compound; space group; theory; absorption of a small sphere in water (400 to 700 nm) [μm²/μm³]; absorption of a small sphere in water (700 to 1350 nm) [μm²/μm³]
1T-CoTe2; -; r2SCAN+rVV10; 18; 6.4
Co2Ga2Sn; P-3m1; r2SCAN; 14; 7.3
ZrRhGa2; No. 63; r2SCAN; 15; 4.9
YAgZn2; No. 63; r2SCAN; 22; 5.2